Simulation summary

crystal & space group & case & theory & remark & result \\
\hline
hexagonal Cu$_3$Co$_5$ & P$\bar{6}$m2 & under biaxial strain of -2.4% in the (0001) plane & PBE & - & density of states within about 0.2 eV of the Fermi level 0.802 states/eV per atom; spin polarisation near the Fermi level -59.98 %; largest spin moment on one atom 1.703 μB; mean in-plane stress, positive in tension -10.84 GPa \\
tetragonal B$_2$AsPO$_8$ & I$\bar{4}$ & - & LDA+U & doubtful & hole mass (harmonic mean over directions) 4.029 m_e \\
monoclinic NbW$_3$S$_4$Te$_4$ & Pm & +2.4% biaxial strain in (010), no Poisson relaxation & r2SCAN+D3(BJ) & - & mean distance to the nearest neighbour 2.543 Å; shortest distance from Nb to its first shell of neighbours 2.422 Å; longest distance from Nb to its first shell of neighbours 2.422 Å \\
ScInN2 & P3m1 & -2% biaxial strain in the (0001) plane & HSEsol & - & calculated band gap 2.45 eV \\